DFT results

PBE gives Y4BiSb3 (Pm-3m, No. 221) a formation energy of -1.11 eV/atom.
r²SCAN+rVV10 gives Hf6Co3NiSi6 (Cm, No. 8) a formation energy of -0.86 eV/atom.
PBEsol gives ordered In0.4Al0.6As (R3m, No. 160) a formation energy of -0.32 eV/atom.
r2SCAN gives In2GaTe2Se (P3m1, No. 156) a formation energy of -0.37 eV/atom.
LDA predicts that Na2AgAs (Cmcm, No. 63) has a formation energy of -0.40 eV/atom.
PBE gives PdPtTe2 (P2_1/m, No. 11) (remark: doubtful: it includes the strain energy of another functional's geometry) a formation energy of -0.30 eV/atom.
LDA predicts that In3Ga4AlSe8 (P3m1) (remark: doubtful: it includes the strain energy of another functional's geometry) has a formation energy of -0.52 eV/atom.
In experiments on AgGaS2 (I-42d), the formation enthalpy is -302.8 kJ/mol, or -0.7846 eV/atom (298 K, EMF). LDA predicts that chalcopyrite AgGaS2 (I-42d, No. 122) has a formation energy of -0.58 eV/atom.